Simulation summary

We ran PBEsol on a (001)-cut slab of BaRhIn2 (t ≈ 8 Å, outermost In atoms replaced with Ga) and found that its mean distance to the nearest neighbour is 2.640 Å, its height between the outermost atoms is 6.127 Å and its distance from a replaced site to the nearest atom of the rest of the film is 2.468 Å.

When an Y_Sc center in rhombohedral Sc3IrO6 (R-3, rhombohedral) (on 1 of 12 sublattice sites) is calculated with LDA (remark: doubtful: it includes the strain energy of another functional's geometry), the substitution energy is 0.18 eV.

When Li4H16AsP3C4O12 (P1) is calculated with HSE06+D3, the energy of mixing from LiH4PCO3 and LiH4AsCO3 in the P21/c structure is 0.490 meV/atom.

When the (100) face of tetragonal SrMg2InGe (I4mm, tetragonal) (4.5 Å slab) is calculated with r²SCAN+SOC, the density of states within about 0.2 eV of the Fermi level is 0.532 states/eV per atom.